compound, space group, case, functional, remark, mean density of states in a window of roughly ±0.4 eV centred on E_F [states/eV per atom]
SrCu2O3, #65, "P_O defect (6-fold site), on 1 of 18 sublattice sites", HSE06, -, 0.216
Ti17AlS18, #160, -, LDA, -, 0.417
Pt5AgSi, #123, "As_Si defect, on 1 of 4 sublattice sites", rMS-RPBEl, -, 0.725
Cu5Si, Cm, "Al substituting for Si, 1 in 6", HSE06, -, 0.222
NiAs-type TiSe, -, -, LDA, -, 0.717
Ba2CuO2ClBr, #42, -, PBEsol, doubtful: it relaxed to a cell whose proportions differ from the given one's by over 8%, 0.189
AuAl, P-6m2, -, PBEsol+D3(BJ), -, 0.279
Ti3NbS8, #164, -, r²SCAN+rVV10, -, 0.368